Computed values

When tetragonal (P4mm) PbTiO3(001) sandwiched between short-circuited Au(001) electrodes (TiO2-terminated, 17 cation planes thick, fcc Au electrodes lattice-matched to the film, sharp monodomain model, cation planes numbered from the interface P points away from) is calculated with r²SCAN+rVV10 (remark: not checked against measurements; the electrode is strained by up to 5.7%), the cation–anion polar displacement along the film normal in cation plane 13 is 0.28 Å, the cation–anion polar displacement along the film normal in cation plane 14 is 0.36 Å, the cation–anion polar displacement along the film normal in cation plane 15 is 0.28 Å, the cation–anion polar displacement along the film normal in cation plane 16 is 0.34 Å and the cation–anion polar displacement along the film normal in cation plane 17 is 0.34 Å.